Simulation summary

triclinic Gd4Zr3O12(21-3) slab (P1), terminated by Gd4Zr3O9 over 3 O, from the bulk band edges by DFT-HSE06 -> IP 6.6 eV
Cs2C2O4 (P21/c), interstitial H, in the growth that favours it most by r2SCAN with HSE06 band edges -> formation energy with the Fermi level at midgap 2.15 eV
orthorhombic Mg8B5N10I (Imma), B vacancy (VB), site 8h at 0 0.11 0.1, in the growth that favours it most by r2SCAN with HSE06 band edges -> formation energy at the VBM for charge state +3 -0.69 eV, formation energy at the VBM for charge state +2 -0.27 eV, formation energy at the VBM for charge state +1 1.81 eV, formation energy at the VBM for charge state 0 4.33 eV, formation energy at the VBM for charge state -1 7.47 eV, formation energy at the VBM for charge state -2 11.74 eV
GeNb2O6 (Cc), As on Ge's site by DFT-HSE06 (remark: further charges may be stable) -> E(1+/0) - E_VBM 2.34 eV, E_CBM - E(1+/0) 0.35 eV
pre-perovskite PbTiO3 (I4/m), (110) surface, ending in Pb over O by DFT-r2SCAN -> calculated surface band gap 2.64 eV
cubic MgHfRhIr(100) slab (F-43m), terminated by a half layer of MgHf over RhIr by DFT-r2SCAN -> vacuum work function 3.4 eV
YZr2N3 (I4/mmm), (110) surface, ending in YZr2N3 over YZr2N3 by DFT-r2SCAN -> vacuum work function 1.8 eV
cubic barium samarium niobate(111) slab (Fm-3m), terminated by a half layer of Sm over Ba by DFT-r2SCAN -> surface energy per unit area 1.4 J m⁻²
Ca2NiAl3 (P63/mmc), (10-11) surface, ending in half a plane of Ca over Al and, on the other side, ending in half a plane of Ca over Ca and 2 Al by DFT-r2SCAN -> avg. surface energy γs 1.11 J m⁻², directionally averaged mean tensile surface stress f 1.3 N/m
Li3BN2 (P21/c), Si on B's site, in the growth that favours it most by r2SCAN with HSE06 band edges -> formation energy at the VBM for charge state +1 0.25 eV, formation energy at the VBM for charge state 0 3.18 eV, formation energy at the VBM for charge state -1 5.86 eV, formation energy at the VBM for charge state -2 10.50 eV, formation energy at the VBM for charge state -3 15.44 eV
tetragonal La2Pd2O5 (P4_2/m), O self-interstitial (O_i), in the growth that favours it most by r2SCAN with HSE06 band edges (remark: further charges may be stable) -> formation energy at the VBM for charge state 0 1.67 eV, formation energy at the VBM for charge state -1 3.50 eV, formation energy at the VBM for charge state -2 6.10 eV
MnSb2O4 (P42/mbc), (210) surface, ending in SbO2 over SbO2, O, Sb (out of SbO), O, Mn2Sb2, O, O, O (out of SbO), O, 2 O (out of SbO2), Sb (out of SbO2) and 2 Mn, from the bulk band edges by DFT-HSE06 -> IP 6.4 eV
orthorhombic RuAl6 (Cmcm), (Al_Ru + Ru_Al) defect complex, charge: 0 by DFT-r2SCAN -> antisite pair formation energy (nearby sites) 1.60 eV
CuAu-ordered Ga2SbAs (P-4m2), As hopping between interstitial positions, path: the easiest by r2SCAN+rVV10 on a learned potential's paths -> migration energy ΔEm 0.91 eV
2H-tungsten diselenide (P6_3/mmc), Mo replacing W paired with a Se vacancy (MoW–VSe) by DFT-HSE06 -> E(0/1-) - E_VBM 0.93 eV, E_CBM - E(0/1-) 0.52 eV
rhombohedral Nb6Zn7(01-12) slab (R-3m), terminated by NbZn2 over Nb by DFT-r2SCAN -> outward relaxation of surface Zn atoms relative to the slab center 0.00 Å, outward relaxation of surface Nb atoms relative to the slab center -0.25 Å
orthorhombic SrEr2S4(100) slab (Pnma), terminated by Sr over S by DFT-r2SCAN -> surface energy per unit area 0.7 J m⁻²
trigonal BaZn3(BO3)2F2(0001) slab (P-3), terminated by F over Ba, from the bulk band edges by DFT-r2SCAN -> E_vac − E_CBM 1.2 eV
Tm4O4(BO3)Cl (P21/c), Zr on Tm's site, site 4e at 0.07 0.62 0.41 by r2SCAN with HSE06 band edges (remark: 4f levels left out) -> E(1+/0) - E_VBM 5.24 eV, E_CBM - E(1+/0) 1.29 eV, E(0/1-) - E_VBM 5.69 eV, E_CBM - E(0/1-) 0.84 eV, E(1-/2-) - E_VBM 6.01 eV, E_CBM - E(1-/2-) 0.52 eV
monoclinic Ta2PdS6 (C2/m), Pd vacancy (VPd), in the growth that favours it most by r2SCAN+rVV10 with HSE06 band edges (remark: further charges may be stable) -> formation energy with the Fermi level at midgap 1.31 eV
Ag2Al2Te3S (C2), F on S's site, in the growth that favours it most by r2SCAN+rVV10 with HSE06 band edges -> formation energy at the VBM for charge state +1 0.90 eV, formation energy at the VBM for charge state 0 2.41 eV, formation energy at the VBM for charge state -1 3.00 eV
monoclinic niobium tetrachloride(100) slab (C2/m), terminated by Cl over Cl and 2 Cl, from the bulk band edges by r2SCAN+rVV10 -> E_vac − E_CBM 5.4 eV
CaGeSiO5 (C2/c), Ca on Ge's site by r2SCAN with HSE06 band edges -> zero-phonon transition energy for electron capture by the q = -1 defect 3.41 eV, relaxation energy for electron capture in charge state -1 1.24 eV, average phonon energy for electron capture in charge state -1 72 meV, lower bound on the Huang–Rhys factor S for electron capture in charge state -1 17.1, classical barrier for nonradiative electron capture in the -1 charge state 0.95 eV, Eem (radiative e⁻ capture, initial charge -1) 2.17 eV
hexagonal Ta4GaC3(10-10) slab (P6_3/mmc), terminated by Ga (out of Ta2GaC2) over 2 Ta (out of Ta4C2), 2 C (out of Ta2GaC2), Ta2Ga (out of Ta2GaC2), Ta2C2 (out of Ta4C2), Ta2C2 (out of Ta2GaC2) and Ta2GaC2 by DFT-r2SCAN -> outward relaxation of surface Ga atoms relative to the slab center -0.16 Å
Zn2SnO4 (P4122), Sb on Sn's site by r2SCAN with HSE06 band edges -> E(1+/0) - E_VBM 3.23 eV, E_CBM - E(1+/0) 0.03 eV
monoclinic FeV2Se4(20-1) slab (Cm), terminated by Se over Se and Fe by DFT-r2SCAN -> vacuum work function 5.5 eV
Ge3Se4 (C2/m), (100) surface, ending in 2 Se over Ge by DFT-r2SCAN -> vacuum work function 5.4 eV
monoclinic magnesium dimolybdate(11-2) slab (P2_1/c), terminated by O (out of 3 O) over O (out of MoO2), a half layer of O, O, MoO (out of MoO2), MoO, 2 O (out of 3 O) and MgO by DFT-r2SCAN -> surface energy per unit area 0.3 J m⁻²
γ-iron, neutral single vacancy (VFe), Fe-rich by DFT-r2SCAN -> E_f 1.7 eV [measured: Fe (γ (fcc), Fm-3m): vacancy formation energy 1.54 eV (positron Doppler broadening)]
HfZrO4 (Pc), W on Hf's site next to a vacancy of Hf, an ordered alloy by DFT-r2SCAN (remark: W_Hf–v_Hf can rearrange into a lower defect; a level of W_Hf–v_Hf may be missing) -> metastable E(0/1-) - E_VBM 0.92 eV, metastable E(1-/2-) - E_VBM 0.72 eV
triclinic Ni7PtSi8(-111) slab (P-1), terminated by 2 Si over 2 Ni and Ni2Si2 by DFT-r2SCAN -> direction-averaged surface stress (tensile positive) 1.9 N/m
InGaAs2, Cr migration by the interstitial mechanism, ordered zinc-blende, charge +1, unpaired electrons: 5 by DFT-HSE06 -> barrier height for (0 0 1) in-plane migration 0.42 eV